Simulation summary

gas-phase reaction CrBr3 → CrBr2 + Br / CCSD(T)//PBE0-D3(BJ) (remark: the program warned about an electronic state) / BDE at 298 K 226.4 kJ mol⁻¹